Simulation summary

According to DFT-PBEsol, the (101) surface of ZrAuGa2 [#123] has a surface energy of 1.6 J/m2.
According to DFT-r2SCAN, Y3MgCu4 [#166] has an E_f of -0.2 eV atom⁻¹.